Computed values

- Rb2NiCl5 [I4mm], (100) surface, 17.6 Å film: PBEsol EA 5.8 eV
- strontium magnesium selenide SrMg₅Se₆ [C2/m]: r2SCAN electron effective mass 0.39 m_0